[ωB97X-D3(BJ)] gaseous AlMe(NMe2)2, name: bis(dimethylamido)(methyl)aluminium: zero-point vibrational energy = 5.491 eV
[ωB97X-D3(BJ)] gaseous InCl(NEt2)⁺, singlet, cation of: chloro(diethylamido)indium (remark: the ion is at best metastable): zero-point vibrational energy = 3.815 eV
[ωB97X-D3(BJ)] gaseous CuF2⁻, singlet, anion of: copper difluoride: zero-point vibrational energy = 0.086 eV
[ωB97X-D3(BJ)] gaseous GeH3Cl⁻, doublet, anion of: chlorogermane: zero-point vibrational energy = 0.567 eV, lowest harmonic vibrational frequency = 152 cm-1, harmonic wavenumber of the highest-frequency mode = 2036 cm-1
[ωB97X-D3(BJ)] gaseous SnCl4(NH3)⁺, doublet, cation of: amminetetrachlorotin: zero-point vibrational energy = 1.205 eV
[ωB97X-D3(BJ)] gaseous ReBr5⁻, quartet, anion of: rhenium pentabromide: zero-point vibrational energy = 0.111 eV, lowest harmonic vibrational frequency = 35 cm-1, harmonic wavenumber of the highest-frequency mode = 280 cm-1
[ωB97X-D3(BJ)] gaseous In(acac)3, name: tris(acetylacetonato)indium: zero-point vibrational energy = 9.255 eV
[ωB97X-D3(BJ)] gaseous W(vinyl)F5⁻, doublet, anion of: pentafluoro(vinyl)tungsten: zero-point vibrational energy = 1.410 eV